Formula	System	Theory	Remark	Et − Ev (+1/0), GaN [eV]	Et − Ev (+1/-1), GaN [eV]	Et − Ev (0/-1), GaN [eV]
F-decorated V_O near the interface between SiO₂ and GaN(11̄00)	d_int = 0.7 Å (in a-SiO₂, from interface #1)	DFT (r2SCAN)	one site in one model; one charge is only metastable; the same calculation in HSE06 missed its lab check	2.91	2.82	2.73